Computed values

Crystal & Space group & Case & Functional & Remark & Principal component of A(¹⁷O) with the smallest absolute value [MHz] & ¹⁷O A-tensor eigenvalue of intermediate magnitude [MHz] & Largest-magnitude principal value of the ¹⁷O hyperfine tensor [MHz] & Core spin-polarisation contribution to A$_{iso}$(¹⁷O) [MHz] \\
\hline
alpha-Al$_2$O$_3$ & No. 167 & substitutional Hg on the Al site, charge +2, spin 1/2, about C1 symmetry, nucleus: O with 3 Al at 1.87 to 2.04 Å and 1 Hg at 2.18 Å, with the most spin & HSE06 & - & 13.9 & 14.3 & -152 & 47.1 \\
m-HfO$_2$ & - & substitutional Mg on the Hf site adjacent to substitutional Ti on the Hf site, charge -1, spin 1/2, about C1 symmetry, nucleus: O with 3 Hf at 2.05 to 2.19 Å, 2.61 Å from the atom with the most spin & HSE06 & this charge is never the stable one & -3.91 & -4.36 & -39.4 & 9.82 \\
cubic Y$_2$O$_3$ & - & substitutional Hf on the Y site adjacent to an Y vacancy defect, charge -1, spin 1/2, on the Y site with 6 O at a mean 2.28 Å and the Y site with 6 O at a mean 2.28 Å, about C1 symmetry, nucleus: O with 3 Y at 2.14 to 2.21 Å, 3.18 Å from the atom with the most spin & HSE06 & this charge is never the stable one & 0.55 & 0.78 & -11.4 & 3.36 \\